[r2SCAN+rVV10] substrate-free ultrathin HfO2 film (polar orthorhombic Pmn21 parent phase, (110) orientation, 5 cation layers), planes indexed in a 3.4 × 5.1 × 3.8 Å lattice, strained by +3% along both in-plane axes, bare surfaces (remark: not checked against measurements): in-plane normal stress of the equally strained bulk along the 7.45 Å lattice vector (positive in tension) = 10.89 GPa, in-plane stress σ orthogonal to the 7.45 Å cell vector (bulk reference at the same strain, + tensile, − compressive) = 10.06 GPa, magnitude of the in-plane shear stress along the 7.45 Å cell edge in the bulk crystal at the same strain = 0.82 GPa, longitudinal surface stress along the 7.45 Å edge of the surface cell (negative if compressive) = 2.23 N/m, diagonal component of the surface stress tensor perpendicular to the 7.45 Å lattice vector (tension taken as positive) = 1.47 N/m, absolute shear surface stress along the 7.45 Å lattice vector = 0.78 N/m